crystal, space group, system, functional, remark, result
CdCu2GeS2Te2, "Fmm2, No. 42", "point defect O_{S}, 1 of 8 replaced", r²SCAN+rVV10, doubtful: it includes the strain energy of another functional's geometry, substitution energy E_sub -0.43 eV
YNa2KI6, "R3, No. 146", "neutral point defect V_{Na} (site 2 of 2), 30-atom supercell", EV93, -, net spin magnetisation per cell 1.005 μ_B; largest single-site spin moment (m_max) 0.096 μ_B
AuBa2O4(001) surface, "I4/mmm, No. 139", thickness t = 6.4 Å, HSE06, doubtful: it includes the strain energy of another functional's geometry, surface energy γ 0.49 J m⁻²
La2Rh2In, P4/mbm, "Y substituting for La, 1 in 12", SOGGA, doubtful: it includes the strain energy of another functional's geometry, substitution energy E_sub -0.09 eV
Cu5Ni4(101) surface, "I4/mmm, No. 139", thickness t = 9.5 Å, r²SCAN+rVV10, -, net magnetic moment μ 0.24 Bohr magnetons per atom
ScRh2Sn, P4/mmm, -, PBEsol, -, "near-Fermi-level density of states (DOS, window half-width ≈ 0.4 eV) 0.563 states/eV per atom; VRH shear modulus G 62.15 GPa; Hill-averaged Young's modulus 166.4 GPa; second-order elastic constant C11 233.9 GPa; second-order elastic constant C12 137.2 GPa; second-order elastic constant C13 144.6 GPa"
ordered CdS0.25Se0.75(010) surface, "C2/m, No. 12", thickness t = 9.8 Å, r2SCAN, -, surface energy γ 0.68 J m⁻²
AgNi4S8(001) surface, "F-43m, No. 216", thickness t = 14.4 Å, MS-B86bl, -, work function Φ 5.46 eV
Sc2NiPtSe7, Imma, -, vdW-DF, doubtful: it includes the strain energy of another functional's geometry, ΔEf -0.79 eV per atom
Au4InSn2, Pbam, "(010) surface, 5.2 Å film", r²SCAN+SOC, -, computed bandgap 0.00 eV
Sr2TcO4, I4/mmm, -, LDA, doubtful: it includes the strain energy of another functional's geometry, ΔEf -2.73 eV per atom
V3WSe8, "Cm, No. 8", "freestanding sheet, 2-layer-thick film", LDA, -, net magnetic moment μ 0.09 Bohr magnetons per atom